r2SCAN predicts that Ga2Mg4Sr in Cmmm, #65 has a ρ × λ (worst axis) of 15.7 ×10⁻¹⁶ Ω m². r2SCAN predicts that CoHf3Zr in Cmmm, #65 has a ρ × λ (worst axis) of 27.5 ×10⁻¹⁶ Ω m². r2SCAN gives Mg4PdSn3 in P4/mmm a ρ × λ (worst axis) of 19.4 ×10⁻¹⁶ Ω m². r2SCAN predicts that Ti3Al in P63/mmc has a CIELAB lightness L* of 79, an a* value of 1, a CIE b* of -1 and a chroma C* of 2.